transition-state theory on rev-vdW-DF2//r²SCAN+rVV10 (no better than guessing on published processes) predicts that the initial uptake of bis(ethylcyclopentadienyl)ruthenium after the inhibitor aniline (100 Pa; a layer with a one-molecule gap in each cell wherever it stays) on bare Co(0001) versus methylated amorphous SiO2 (a model of SiOCH), with 2.8 Si-CH3 and 1.4 OH per nm² (precursor at 10 Pa) (remark: this method missed its lab check on sticking probabilities; first steps on ideal surfaces, not a film's selectivity; one patch of a glass that a learned potential made; the limits are for a further step that takes 1 s or no time; the slab may have a lower form; this approach missed its lab check on selectivity; uptake on Co(0001) may be too high; uptake on SiOCH is rough) has a lower bound on the base-10 logarithm of the uptake rate on Co(0001) relative to SiOCH at 150 °C of 19.1 and an upper bound of log_10(r_Co(0001)/r_SiOCH), r = uptake rate, at 150 °C of 22.0.
ωB97M-V/SMD//B3LYP-D4 predicts that the aqueous cleavage of the Si-O bond of SiF3-OSiH3 (a cluster model of SiO2) by OH⁻ with N(CH3)4⁺ (3 further explicit waters, etchant at 1 mol/L, its parts already together, an alternative to the lowest path found, associative path) (remark: this method missed its lab check; rough, as a constrained structure stands in for a saddle) has a maximum Gibbs energy rise from the reactants or any minimum to a later transition state at 25 °C of 80.2 kJ mol⁻¹.